At the ωB97M-V/SMD//B3LYP-D4 level, H3PO4-mediated Si–O bond hydrolysis in Si(OH)3–OSiF3 (SiO2 cluster model) in water (3 extra explicit H2O, [etchant] = 1 M, associative pathway) (remark: this method missed its lab check) shows an electronic energy of the reactant complex relative to the separated reactants of -54.5 kJ/mol, an electronic energy of the first transition state relative to the separated reactants (Si-O forms) of -27.9 kJ/mol, an electronic energy of the first intermediate relative to the separated reactants (adduct) of -32.8 kJ/mol, an electronic energy of the second transition state relative to the separated reactants (H transfer) of -18.2 kJ/mol, an electronic energy of the second intermediate relative to the separated reactants (adduct) of -19.5 kJ/mol and an electronic energy of the third transition state relative to the separated reactants (Si-O breaks and H transfer) of 1.7 kJ/mol.
According to ωB97M-V/SMD//B3LYP-D4, the aqueous cleavage of the Si-O bond of SiF3-OSi(OH)2F (a cluster model of SiO2) by F⁻ (3 further explicit waters, etchant at 1 mol/L, associative path) (remark: this method missed its lab check) has an electronic energy of the reactant complex relative to the separated reactants of -74.3 kJ/mol, an electronic energy of the first intermediate relative to the separated reactants (adduct) of -129.4 kJ/mol, an electronic energy of the second transition state relative to the separated reactants (Si-O forms) of -112.0 kJ/mol, an electronic energy of the second intermediate relative to the separated reactants (adduct) of -137.5 kJ/mol, an electronic energy of the third transition state relative to the separated reactants (Si-O breaks and 2 H transfers) of -86.9 kJ/mol and an electronic energy of the product complex relative to the separated reactants of -125.5 kJ/mol.
At the ωB97M-V/SMD//B3LYP-D4 level, HF-mediated Si–O bond scission in the SiO2 model cluster Si(OSiH3)2(OH)-OSiH3 in water (3 extra explicit H2O, [etchant] = 1 M, associative pathway) (remark: this method missed its lab check) shows an electronic energy of the reactant complex relative to the separated reactants of -28.9 kJ/mol, an electronic energy of the first transition state relative to the separated reactants (Si-F forms and 2 H transfers) of -10.1 kJ/mol, an electronic energy of the first intermediate relative to the separated reactants (adduct) of -29.4 kJ/mol, an electronic energy of the second transition state relative to the separated reactants (H transfer) of -21.3 kJ/mol, an electronic energy of the second intermediate relative to the separated reactants (adduct) of -27.7 kJ/mol and an electronic energy of the third transition state relative to the separated reactants (Si-O breaks) of -25.2 kJ/mol.
According to ωB97M-V/SMD//B3LYP-D4, the aqueous oxidation of the Si-Si bond of Si(GeH3)(SiH3)(OH)-SiH3 (a cluster model of SiGe) by peracetic acid (3 further explicit waters, etchant at 1 mol/L, multistep oxidation) (remark: this method missed its lab check) has an electronic energy of the reactant complex relative to the separated reactants of -35.5 kJ/mol, an electronic energy of the first transition state relative to the separated reactants (Si-O forms and 2 H transfers) of 19.3 kJ/mol, an electronic energy of the first intermediate relative to the separated reactants (adduct) of 12.3 kJ/mol, an electronic energy of the second transition state relative to the separated reactants (H transfer) of 22.6 kJ/mol, an electronic energy of the second intermediate relative to the separated reactants (adduct) of 17.0 kJ/mol and an electronic energy of the third transition state relative to the separated reactants (Si-O forms, Si-Si breaks, O-O breaks and 3 H transfers) of 42.7 kJ/mol.
At the ωB97M-V/SMD//B3LYP-D4 level, the aqueous cleavage of the Si-O bond of SiF-O at a corner of the cube Si8O12, whose other corners bear H (a cluster model of SiO2) by H3PO4 (3 extra explicit H2O, [etchant] = 1 M, associative pathway) (remark: this method missed its lab check) shows an electronic energy of the reactant complex relative to the separated reactants of -32.9 kJ/mol, an electronic energy of the first transition state relative to the separated reactants (Si-O forms) of -13.7 kJ/mol, an electronic energy of the intermediate relative to the separated reactants (adduct) of -53.4 kJ/mol, an electronic energy of the second transition state relative to the separated reactants (Si-O breaks and H transfer) of 11.0 kJ/mol and an electronic energy of the product complex relative to the separated reactants of -38.1 kJ/mol.
At the ωB97M-V/SMD//B3LYP-D4 level, aqueous-phase scission of the germanium–tin bond in Ge(OH)3-SnH3 (a molecular model for GeSn) by the F⁻ ion (3 extra explicit H2O, [etchant] = 1 M, associative pathway) (remark: this method missed its lab check) shows an electronic energy of the reactant complex relative to the separated reactants of -51.4 kJ/mol, an electronic energy of the first transition state relative to the separated reactants (Ge-F forms) of -33.0 kJ/mol, an electronic energy of the first intermediate relative to the separated reactants (adduct) of -41.9 kJ/mol, an electronic energy of the second transition state relative to the separated reactants (Ge-Sn breaks) of 23.3 kJ/mol, an electronic energy of the second intermediate relative to the separated reactants (with the bond broken and a new group on the center) of 18.6 kJ/mol and an electronic energy of the third transition state relative to the separated reactants (Ge-O forms) of 25.1 kJ/mol.
At the ωB97M-V/SMD//B3LYP-D4 level, the breaking of the Nb-O bond in a cluster model of Nb2O5, NbO(OH)2-ONbO(OH)2, by HF with H3O⁺ participation in the aqueous phase (3 additional explicit water molecules, 1 M preassociated etchant, incoming ligand binds to the metal first) (remark: this method missed its lab check; includes the metal's uptake of water; the metal may hold too few waters; forms with a further bridge, which can be much lower, were left out) shows an electronic energy of the reactant complex relative to the separated reactants of -117.3 kJ/mol, an electronic energy of the first transition state relative to the separated reactants (Nb-F forms and H transfer) of -88.5 kJ/mol, an electronic energy of the intermediate relative to the separated reactants (with the bond whole and a new group other than water on the metal) of -169.7 kJ/mol, an electronic energy of the second transition state relative to the separated reactants (Nb-O breaks) of -122.6 kJ/mol and an electronic energy of the product complex relative to the separated reactants of -139.5 kJ/mol.
At the ωB97M-V/SMD//B3LYP-D4 level, H3PO4-mediated Si–O bond hydrolysis in Si(OH)3–OSi(OH)3 (SiO2 cluster model) in water (3 extra explicit H2O, [etchant] = 1 M, associative pathway) (remark: this method missed its lab check) shows an electronic energy of the reactant complex relative to the separated reactants of -76.5 kJ/mol, an electronic energy of the first transition state relative to the separated reactants (Si-O forms) of -21.6 kJ/mol, an electronic energy of the first intermediate relative to the separated reactants (adduct) of -26.1 kJ/mol, an electronic energy of the second transition state relative to the separated reactants (H transfer) of 10.5 kJ/mol, an electronic energy of the third transition state relative to the separated reactants (Si-O breaks and 2 H transfers) of 20.5 kJ/mol and an electronic energy of the product complex relative to the separated reactants of -61.7 kJ/mol.
At the ωB97M-V/SMD//B3LYP-D4 level, Al–Sb bond oxidation in Al(OH)2(H2O)-SbH2 (AlSb cluster model) by aqueous H2O2 (explicit solvation by 3 extra waters, 1 molar etchant, oxidation in more than one elementary step) (remark: this method missed its lab check; includes the metal's uptake of water; the metal may hold too few waters) shows an electronic energy of the reactant complex relative to the separated reactants of -68.2 kJ/mol, an electronic energy of the first transition state relative to the separated reactants (Al-O forms) of -53.1 kJ/mol, an electronic energy of the first intermediate relative to the separated reactants (with the bond whole and a new group other than water on the metal) of -62.6 kJ/mol, an electronic energy of the second transition state relative to the separated reactants (3 H transfers) of -30.1 kJ/mol, an electronic energy of the second intermediate relative to the separated reactants (with the bond whole and a new group other than water on the metal) of -59.7 kJ/mol and an electronic energy of the third transition state relative to the separated reactants (Sb-O forms, Al-Sb breaks, O-O breaks and H transfer) of -24.5 kJ/mol.
At the ωB97M-V/SMD//B3LYP-D4 level, the aqueous cleavage of the Ge-Ge bond of GeH3-GeH3 (a cluster model of germanium) by F⁻ (direct mechanism with no adduct intermediate, 3 additional explicit waters, etchant concentration 1 mol/L) (remark: this method missed its lab check) shows an electronic energy of the reactant complex relative to the separated reactants of -20.6 kJ/mol, an electronic energy of the first intermediate relative to the separated reactants (with the bond broken and a new group on the center) of 80.0 kJ/mol, an electronic energy of the second intermediate relative to the separated reactants (with the bond broken and a new group on the center) of 75.1 kJ/mol, an electronic energy of the third transition state relative to the separated reactants (H transfer) of 105.6 kJ/mol and an electronic energy of the product complex relative to the separated reactants of 10.8 kJ/mol.
According to ωB97M-V/SMD//B3LYP-D4, the aqueous cleavage of the Ge-H bond of Ge(OH)3-H by OH⁻ (3 further explicit waters, etchant at 1 mol/L, associative path) (remark: this method missed its lab check) has an electronic energy of the reactant complex relative to the separated reactants of -72.7 kJ/mol, an electronic energy of the first transition state relative to the separated reactants (Ge-O forms and H transfer) of -33.6 kJ/mol, an electronic energy of the first intermediate relative to the separated reactants (adduct) of -74.0 kJ/mol, an electronic energy of the second transition state relative to the separated reactants (Ge-H breaks) of 34.5 kJ/mol, an electronic energy of the second intermediate relative to the separated reactants (with the bond broken and a new group on the center) of 20.7 kJ/mol and an electronic energy of the third transition state relative to the separated reactants (H transfer) of 24.1 kJ/mol.
At the ωB97M-V/SMD//B3LYP-D4 level, Si-H bond cleavage in Si(SiH3)3-H (Si cluster model) by aqueous NH3 (direct mechanism with no adduct intermediate, 3 additional explicit waters, etchant concentration 1 mol/L) (remark: this method missed its lab check) shows an electronic energy of the reactant complex relative to the separated reactants of -20.3 kJ/mol, an electronic energy of the first transition state relative to the separated reactants (Si-N forms and Si-H breaks) of 109.4 kJ/mol, an electronic energy of the intermediate relative to the separated reactants (with the bond broken and a new group on the center) of 110.5 kJ/mol, an electronic energy of the second transition state relative to the separated reactants (H transfer) of 113.7 kJ/mol and an electronic energy of the product complex relative to the separated reactants of -9.7 kJ/mol.